- Hf2ZrSnS8 (C2/m): HSE06 computed band-gap energy 0.7 eV
- ThSi2-type USi2: HSE06 computed band-gap energy 0.0 eV
- cubic NaBaSrO6I (#216): PBEsol (remark: doubtful) computed band-gap energy 2.0 eV
- trigonal Fe2Co3Ge (#164): r2SCAN computed band-gap energy 0.0 eV
- Fr6H2Br3F (Cm): HSE06 computed band-gap energy 3.4 eV
- (10-11)-oriented rhombohedral MgPd6Ga8 surface (#148), film 11.8 angstroms in thickness: HSE06 computed band-gap energy 0.0 eV
- Sc2ZrN3 (P-3m1), (10-10) surface, 13.8 Å film: HSE06 computed band-gap energy 0.0 eV
- (001)-oriented monoclinic SrAg2Te2 surface (#15), film 10.1 angstroms in thickness: HISS computed band-gap energy 2.6 eV
- (10-10)-oriented hexagonal Ti3Co2Cu3 surface (#189), film 16.8 angstroms in thickness: HSE06 computed band-gap energy 0.0 eV
- (100)-oriented monoclinic Sc5SeS5 surface (#12), film 16.4 angstroms in thickness: PBEsol computed band-gap energy 0.0 eV
- Ta3W3Mo (R3m), (11-20) surface, 9.0 Å film: HSE06 computed band-gap energy 0.0 eV
- (110)-oriented cubic Mn2As surface (#216), film 9.7 angstroms in thickness: LDA (remark: doubtful) computed band-gap energy 0.0 eV
- Mo2RuNi, thin film exposing the (100) face, ~8 Å thick ({110} of the parent tetragonal lattice): HSE06 computed band-gap energy 0.0 eV
- (010)-oriented monoclinic RhNiCu2 surface (#12), film 3.8 angstroms in thickness: HSE06 computed band-gap energy 0.0 eV
- B1 PbS: HSE06 computed band-gap energy 0.9 eV [observed: band gap = 0.41 eV (direct)]
- CsLiPbSe2, thin film exposing the (001) face, film thickness ~10 Å, plane indexed on the ordered lattice, K replacing the outermost Cs atoms: LDA computed band-gap energy 1.4 eV
- Nb2SbO7F (Cmmm): B3PW91 computed band-gap energy 3.4 eV
- orthorhombic GaAs (#36): SCAN+rVV10 computed band-gap energy 0.7 eV [observed: GaAs (cubic, F-43m): band gap = 1.4 eV (298 K)]
- LaCePt8In2 (P-4m2): BEEF-vdW computed band-gap energy 0.0 eV
- triclinic CsRbIn2O2 (#1): HSE06 computed band-gap energy 1.3 eV
- (10-11)-oriented rhombohedral Pd3Te4 surface (#166), film 3.5 angstroms in thickness: PBEsol computed band-gap energy 0.0 eV [observed: bulk Pd1.5Te2 (alloy): band gap = 0 eV (a metal, no gap)]
- Nb5Al3, thin film exposing the (101) face, thickness of about 11 Å, with substitution of the outermost Nb by Zr: HSE06 computed band-gap energy 0.0 eV
- tetragonal H4NI (#129), atomically thin sheet, 2-layer stack: HISS computed band-gap energy 5.4 eV
- (100)-oriented orthorhombic MgHg4SeTe4 surface (#44), film 4.6 angstroms in thickness: r2SCAN computed band-gap energy 1.6 eV